Computed values

When a stack of orthorhombic Hf0.5Zr0.5O2(100) on amorphous SiO2 (interface 1) is calculated with HISS (remark: one small model of the interface; the same calculation in HSE06 missed its lab check), the valence band offset (VBM of orthorhombic Hf0.5Zr0.5O2 less that of amorphous SiO2) is 0.61 eV and the conduction band offset (CBM of amorphous SiO2 less that of orthorhombic Hf0.5Zr0.5O2) is 1.49 eV. When a stack of La-doped HfO2/SiO2 on Si(001) (interface 4, the lower (001) face of Si against SiO2) is calculated with HSE06 (remark: one small model of the interface; this method missed its lab check), the valence band offset, E_VBM(Si) − E_VBM(a-SiO2) is 3.70 eV and the conduction-band discontinuity ΔEc, amorphous SiO2 minus Si is 2.65 eV.